Calculated properties

According to RPBE//rev-vdW-DF2, SiH3N(CH3)2 on Mo(321) (remark: the same calculation in rev-vdW-DF2 missed its lab check; some starts fell apart, so it may be short-lived) has an adsorption energy ΔE_ads (exothermic negative) of -1.71 eV and a formation energy w.r.t. CH4(g) + NH3(g) + SiH4(g) + H2(g) of 0.42 eV. According to r2SCAN+rVV10, NH2/Rh(111), clean surface (non-dissociative adsorption, θ = 1.01 nm⁻²) has a net charge of the adsorbed species by Bader partitioning of -0.25 e, a change in surface work function due to the adsorbate of -0.48 eV and a size of the Hirshfeld-partitioned spin moment on the adsorbed species of 0.00 Bohr magnetons. According to PBEsol ΔSCF on r2SCAN geometries, a defect pair of substitutional As and substitutional O (As_C–O_C) in cubic carbon (C) (space group Fd-3m, #227) (charge +1, atom: As with 1 O at 1.77 Å and 4 C at 1.78 to 2.20 Å, part of the defect) (remark: such values missed their lab check) has an As 3d core-level shift with respect to As_C in the +1 charge state of -0.22 eV. At the r2SCAN+rVV10 level, the reaction N-H* + ZnEt2 → N-ZnEt* + C2H6 (first ligand exchange) on β-Si3N4(0001) with mixed NH2 (6.0 per nm²) and NH (6.0 per nm²) termination (1.50 nm² simulation cell) shows a R(H-C) in the transition-state geometry, new bond of 1.48 Å, a R(Zn-N) in the transition-state geometry, new bond of 2.00 Å, a TS bond length of the N–H bond that is cleaved of 1.29 Å, a TS bond length of the Zn–C bond that is cleaved of 2.29 Å and a lower bound on the imaginary frequency of the transition state of 1440 cm-1. According to r2SCAN-D4/SMD//B3LYP-D4 with 12 explicit outer waters, the displacement of 2 H2O from aqueous [Cr(H2O)6]³⁺ by one C5H7O2⁻ anion to form [Cr(C5H7O2)(H2O)4]²⁺ (ligand, in any protonation state: acetylacetonate) (remark: the same calculation in ωB97M-V/SMD missed its lab check; the method's mean absolute error on like measurements is 1.9 log units) has a log10 of the complex formation constant at 25 °C of 15.1. At the r2SCAN level, an O atom (bonded to 1 In, 1 Ga and 1 Zn; to 1 In, 1 Ga and 2 Zn without the defect; 3.37 Å from the defect) at interstitial H (charge -1; as a hydroxyl; nearest metals Zn at 2.3 Å, Zn at 2.5 Å, Ga at 2.6 Å, Zn at 2.6 Å and Ga at 2.7 Å) in amorphous InGaZnO4 (remark: such values missed their lab check; a learned potential made the glass; metals trap two of the electrons, and in HSE06 such forms are almost never as stable as charge +1) shows a ¹⁷O NMR quadrupolar coupling parameter C_Q of 5.02 MHz and an asymmetry parameter η of the electric field gradient tensor of 0.17. At the RPBE level, Fe on the Ni site (Fe_Ni) in fluorite-type nickel disilicide (remark: not checked against measurements) shows a V_rel of -5.2 Å3, a strain derivative of the formation energy under tensile biaxial strain in the (001) plane of 26 meV/% and a strain derivative of the defect formation energy under uniaxial tension along [100] of 8 meV/%. According to transition-state theory on r2SCAN+rVV10, ethanol adsorbed on bare W(110) surface (1.13 nm² periodic slab model) has an Arrhenius parameter E_a of molecular desorption at 250 °C of 1.04 eV, a base-10 logarithm of the Arrhenius A factor for non-dissociative desorption in s⁻¹ at 250 °C of 16.3, a log10 of the molecular desorption rate constant in s⁻¹ at 150 °C of 4.0, a log10 of the molecular desorption rate constant in s⁻¹ at 250 °C of 6.3, a log10 of the molecular desorption rate constant in s⁻¹ at 350 °C of 7.9 and a log10 of the molecular desorption rate constant in s⁻¹ at 450 °C of 9.1. According to LDA on r2SCAN+rVV10 geometries, a hexagonal wurtzite Al0.67Sc0.33N(0001) slab between the Si-terminated (111) surfaces of two NiSi2 electrodes shorted together (8 cation planes thick, ordered alloy with zigzag chains of the rarer cation, fluorite-type NiSi2 strained to fit the film, abrupt single-domain model) (remark: the same calculation in r2SCAN+rVV10 missed its lab check; includes any change in the interface's bonding) has a ΔΦ_B for electrons (P away from electrode − P toward electrode) of -0.07 eV. According to HSE06 on r2SCAN geometries, an In atom (bonded to 6 O; 3.00 Å from the defect) at interstitial H (charge -1; as a hydroxyl; nearest metals In at 2.4 Å, Zn at 2.5 Å, Zn at 2.6 Å, Zn at 2.8 Å and Zn at 2.9 Å) in a-InZnO (In:Zn = 1:3) (remark: such values missed their lab check, which had only other elements; a learned potential made the glass; it may ionize in a larger cell; metals trap two of the electrons, and in HSE06 such forms are almost never as stable as charge +1; includes a lasting rearrangement of the glass) has a ¹¹⁵In nuclear quadrupole coupling constant (C_Q) of 180 MHz. At the ωB97X-D3(BJ) level, gaseous CuCp(N2) (name: (cyclopentadienyl)(dinitrogen)copper) shows a ZPVE of 2.496 eV. According to harmonic transition-state theory on r2SCAN+rVV10//rev-vdW-DF2, the reaction SiHCl2* → SiCl2* + H* on Si-terminated C49-TiSi2(021) (axes a < c < b) (remark: the same calculation in rev-vdW-DF2 missed its lab check on barriers) has a log₁₀ of the forward rate constant k_f (s⁻¹) at 200 °C of 7.5, a log₁₀ of the forward rate constant k_f (s⁻¹) at 300 °C of 8.5, a log₁₀ of the forward rate constant k_f (s⁻¹) at 400 °C of 9.2 and a log₁₀(k_−1/s⁻¹), reverse step, per site with θ = 1 for each reacting adsorbate, T = 300 °C of 5.4. At the r2SCAN+SOC level, orthorhombic LuRhGe (space group Pnma, #62) (DFT-r2SCAN optimised structure, b_0 < a_0 < c_0) shows a mean Fermi velocity v_F of 4.40 ×10⁵ m/s. At the r2SCAN with half a core hole level, an O atom (neighbours Ga at 1.83 Å (which has 5 O), Zn at 1.95 Å (4 O), In at 2.06 Å (6 O)) in amorphous oxide with a metal composition of In:Ga:Zn = 1:1:4 (melt-quench model no. 3, without defects, 1 eV smearing, energy calibration from the experimental ZnO peak position) (remark: not checked against measurements; a learned potential made the glass) shows a X-ray absorption cross-section σ at O K-edge peak 1 of 3 of 1.08 Mb, an absolute height of the 2nd of 3 peaks in the oxygen K-edge absorption spectrum of 0.91 Mb and an O K-edge XAS peak height (absolute cross section, 3rd of 3 peaks) of 0.53 Mb. According to r2SCAN, a defect pair of substitutional Ga and substitutional Pt (Ga_Si–Pt_Si) in elemental silicon (Si) (M_tot = 1 μ_B at q = 0, M_tot = 0 μ_B at q = -1) (remark: the spin is unsure; such barriers missed their lab check, and real ones can be far lower) has a Marcus-theory energy barrier to electron capture, initial charge 0 of 0.00 eV and a Marcus barrier for valence-band hole capture by the -1 charge state of 0.38 eV. According to r2SCAN, InAs (F-43m) with Se on 6.25% of the As sites (1.1×10²¹ cm⁻³) (periodic array of neutral dopants, at the undoped r2SCAN+rVV10 lattice, no spin-orbit coupling) (remark: the same calculation in HSE06 missed its lab check) has a Burstein–Moss shift of the undoped host at the same electron concentration in the rigid-band approximation of 1.569 eV, an electron optical mass (pristine host, rigid-band model, same carrier concentration) of 0.256 m0 and a bare plasma frequency ω_p of the pristine host under rigid-band n-type doping to the same carrier density of 2.45 eV. According to r2SCAN, diffusion of interstitial Mg in gallium mononitride (GaN) (path: the lowest for long-range travel, charge +2) (remark: a rival form or path lies close; not checked against measurements) has a lowest eigenvalue of the saddle-point elastic dipole tensor relative to the orientation-averaged ground state (positive for lattice expansion) of 1.3 eV, a ΔP_2 (ΔP_1 ≤ ΔP_2 ≤ ΔP_3), principal values of the saddle-point elastic dipole minus the orientation-averaged ground-state dipole, positive = expansive of 9.0 eV and a maximum eigenvalue of the elastic dipole difference P_saddle − ⟨P_gs⟩, with ⟨ ⟩ the average over orientations (positive = expansive) of 9.0 eV. At the r2SCAN+rVV10 level, one Cl atom on free-standing pristine hexagonal bilayer SiO2 (remark: r2SCAN+rVV10 missed the one such barrier measured) shows a saddle-point energy for passage through the sheet relative to the isolated atom of 0.42 eV and an energy relative to ½ Cl2 (at the transition state for passing through) of 1.71 eV. According to HSE06 on r2SCAN geometries, a Ga atom (bonded to 4 O; 3.91 Å from the defect) at interstitial H (charge +1; as a hydroxyl; nearest metals Ga at 2.4 Å, Ga at 2.5 Å, Ga at 2.6 Å, Ga at 2.7 Å and Ga at 3.2 Å) in amorphous Ga2O3 (remark: such values missed their lab check; a learned potential made the glass) has a ⁷¹Ga quadrupole coupling constant (C_Q) of 33.2 MHz. According to RPBE on r2SCAN geometries, Ag on the Mo site (Ag_Mo) in orthorhombic molybdenum mononitride (MoN) (space group Pnma, #62) (chemical potentials bounded by the elemental phases or spontaneous vacancy formation, competing compounds not considered) (remark: not checked against measurements; the perfect host can distort, which makes this less sure) has a solution energy of Ag under Mo-rich conditions, relative to bulk Ag of 3.54 eV and a solution energy of Ag under N-rich conditions, relative to bulk Ag of 3.10 eV. At the HSE06 level, a vacancy on Ga's site in zinc-blende GaP (space group F-43m) (charge -3) (remark: from a small supercell, whose images affect the defect strongly; a lower structure may have been missed; this charge state may not be the stable one) shows a distance from the vacancy site to its 4 nearest P neighbors of 2.16 Å. According to r2SCAN+rVV10, the reaction Al(OCH3)* + 2 F* → Al vacancy + AlF2(OCH3)(g) at a top Al atom (originally bonded to 3 O and 3 F) on F-terminated α-Al2O3(0001) (15.3 F/nm²) (in-plane supercell area: 1.37 nm2) (remark: not checked against measurements) has an energy cost of releasing the etch product from the surface into the gas phase of 5.18 eV. At the HSE06 on r2SCAN+rVV10 geometries level, Sr-doped polar orthorhombic ZrO2 (Pca2₁) with Sr on 3.12% of cation sites and charge-compensating vacancies on 1.56% of O sites ((001) layer, +3% biaxial strain, one quasi-random Zr31SrO63 structure, lowest polarization-inversion path found with no constraint on the path, 32 formula units) shows a calculated energy band gap (at the transition state) of 5.03 eV. According to LDA on r2SCAN geometries, 1/3[-12-10](10-10) slip in hexagonal yttrium (Y) (space group P63/mmc, #194) (remark: not checked against measurements) has an unstable SFE with out-of-plane relaxation only of 171 mJ/m².